DFT results

Calculations on PdCu15 (P-6m2) with SevenNet-0 (machine-learned potential) yield a lowest optical phonon at the zone centre (negative if imaginary) of 73.81 cm⁻¹.
With MACE-MPA-0 (machine-learned potential), we obtain for Sc2HgCu2S5 (Cm) a lowest optical phonon at the zone centre (negative if imaginary) of 24.29 cm⁻¹.
With PET-MAD-S 1.6+D3(BJ) (machine-learned potential), we obtain for C2H4Bi4 (Cc) a lowest optical phonon at the zone centre (negative if imaginary) of 15.88 cm⁻¹.
Calculations on ordered TiS1.5Te0.5 (P3m1) with rVV10 yield a lowest optical phonon at the zone centre (negative if imaginary) of 30.51 cm⁻¹.
Calculations on IrRb2CsO4 (I-4m2) with SevenNet-0 (machine-learned potential) yield a lowest optical phonon at the zone centre (negative if imaginary) of -70.27 cm⁻¹.
With PBEsol, we obtain for Sn3CdPb2S6 (C2/m) a lowest optical phonon at the zone centre (negative if imaginary) of 27.19 cm⁻¹.
Calculations on C4H16Cl4FeN2 (P21/c) (at 1.5 GPa) with SevenNet-l3i5+D3(BJ) (machine-learned potential) yield a lowest optical phonon at the zone centre (negative if imaginary) of 44.68 cm⁻¹.
Calculations on chalcopyrite lithium gallium telluride (I-42d) with PBEsol yield a lowest optical phonon at the zone centre (negative if imaginary) of 41.83 cm⁻¹, a mean electronic relative permittivity of 7.577 and a long-wavelength refractive index (mean over directions) of 2.753.
With PBEsol, we obtain for nickeline (nickel arsenide) (-1.5% (10-10) biaxial strain) a lowest optical phonon at the zone centre (negative if imaginary) of 110.2 cm⁻¹.
With PBEsol, we obtain for Cu2La3O7 (I4/mmm) a lowest optical phonon at the zone centre (negative if imaginary) of 52.69 cm⁻¹.
With SevenNet-l3i5 (machine-learned potential), we obtain for Pb2Te3 (P1) a lowest optical phonon at the zone centre (negative if imaginary) of 23.16 cm⁻¹.
With PBEsol, we obtain for NiRhV2 (P4/mmm) a lowest optical phonon at the zone centre (negative if imaginary) of 128.1 cm⁻¹.
Calculations on CuMgF6 (C2/m) with SevenNet-0 (machine-learned potential) (remark: doubtful: it relaxed to a cell whose proportions differ from the given one's by over 8%) yield a lowest optical phonon at the zone centre (negative if imaginary) of 15.96 cm⁻¹.
Calculations on Al5In2As4P3 (R3m) with PET-OMat-S (machine-learned potential) yield a lowest optical phonon at the zone centre (negative if imaginary) of 35.04 cm⁻¹.
Calculations on copper(II) carbodiimide (P63/mmc) with PET-OMat-S (machine-learned potential) yield a lowest optical phonon at the zone centre (negative if imaginary) of 67.07 cm⁻¹.
With EAM (force field), we obtain for Fe8Co (I4/mmm) a lowest optical phonon at the zone centre (negative if imaginary) of 99.67 cm⁻¹.
Calculations on Ni2CrZn5O8 (P4/mmm) with PBEsol yield a lowest optical phonon at the zone centre (negative if imaginary) of 88.00 cm⁻¹.
Calculations on MgZn3O (Pm-3m) with HSE06 yield a lowest optical phonon at the zone centre (negative if imaginary) of -176.0 cm⁻¹.
Calculations on Ta2HgO6 (P42/mnm) with MACE-MPA-0 (machine-learned potential) yield a lowest optical phonon at the zone centre (negative if imaginary) of 46.94 cm⁻¹.
With EAM (force field), we obtain for CuNi2Co7 (P3m1) a lowest optical phonon at the zone centre (negative if imaginary) of 40.84 cm⁻¹.
Calculations on Pd4La2GeSb3 (P-4m2) with SevenNet-0 (machine-learned potential) yield a lowest optical phonon at the zone centre (negative if imaginary) of 13.53 cm⁻¹.
With MACE-MPA-0 (machine-learned potential), we obtain for Al2TiCa3O9 (P-3m1) a lowest optical phonon at the zone centre (negative if imaginary) of -75.01 cm⁻¹.
With MACE-MPA-0 (machine-learned potential), we obtain for HfAu4Zn (C2/m) a lowest optical phonon at the zone centre (negative if imaginary) of 58.82 cm⁻¹.
Calculations on Mo2Sb3 (R-3c) with PBEsol yield a lowest optical phonon at the zone centre (negative if imaginary) of 57.56 cm⁻¹.